First-principles data

ThCr2Si2-type BaRu2As2 (space group I4/mmm), neutral Ba vacancy, 25-atom cell; DFT (LDA); DOS near E_F (about ±0.4 eV) 0.470 states/eV per atom
NbS2Br2 (space group P-1, #2); rev-vdW-DF2; volume per atom 24 Å^3/atom
Al5BN6 (space group P-62m, #189); HSE06@PBE; computed E_gap 3.4 eV
ordered Sb2Te2.5Se0.5 (space group Cm, #8), (0 1 0) facet, 6.3 Å thick; DFT-PBEsol; workfunction 4.4 eV
Ru3NiSi8 (space group Pm-3m, #221); DFT-PBEsol (remark: doubtful: it includes the strain energy of another functional's geometry); formation energy per atom -0.3 eV atom⁻¹
NbTiBa2O6 (space group P4/mmm, #123), neutral Ba monovacancy (V_Ba), 30-atom supercell; DFT (r2SCAN) (remark: doubtful: the average over energy may be far from the value at the Fermi level itself, and can even change the other way); DOS near E_F (about ±0.4 eV) 0.140 states/eV per atom
ordered InP0.5Sb0.5, slab model of the (11-20) surface, approximately 9 Å thick, {110} in cubic notation, with bismuth replacing the outermost antimony; hybrid DFT (HSE06); electron affinity 3.6 eV
Na2ZnTaO4 (space group P-6m2); DFT (r2SCAN); unit-cell parameter a 3.517 angstrom
Al4PAs2Sb (space group R3m), (11-20) surface, 8.2 Å film; SevenNet-0 (machine-learned potential); surface energy σ 0.5 J m-2
PbSiCTe (space group R3m), sheet, 1 layer; rVV10 (remark: doubtful); electron affinity 4.0 eV
ordered LiCl0.6Br0.4 (space group R-3m, #166); DFT (LDA); elastic stiffness coefficient c13 20.62 GPa; elastic stiffness coefficient c33 70.98 GPa; elastic stiffness coefficient c44 24.61 GPa; isotropic Poisson ratio (VRH) 0.230; polycrystalline P-wave velocity 4.866 km/s; v_t (polycrystal) 2.882 km/s
SiGe2N4 (space group P2_1/m, #11), (0 1 0) facet, 7.6 Å thick; HSE06@PBE; ionization potential 6.7 eV
tetragonal NbLaO4, (0 0 1) facet, 8.8 Å thick; PBE0@PBE; ionization potential 8.5 eV
GaScYN3 (space group P3m1, #156), Cd at the Ga position (Cd_Ga), 1-in-4 replacement; DFT-PBEsol; unit-cell parameter a 3.270 angstrom; c-axis lattice parameter 7.719 angstrom; mean dopant-site bond length (CN = 6) 2.328 angstrom; atomic volume change ΔΩ/Ω_0 2.688 %
TiHgN2 (space group P3m1, #156); AM05; frequency of the lowest Γ-point optical mode (negative values denote imaginary frequencies) 69.45 cm⁻¹
ordered YSc0.5In0.5N2 (space group C2/m, #12); PET-OMat-S (machine-learned potential); shear modulus (VRH average) 98.15 GPa; Young's modulus (Voigt–Reuss–Hill average) 244.8 GPa; isotropic Poisson ratio (VRH) 0.247; polycrystalline P-wave velocity 6.953 km/s; v_t (polycrystal) 4.031 km/s; θ_D from elastic constants 559.0 K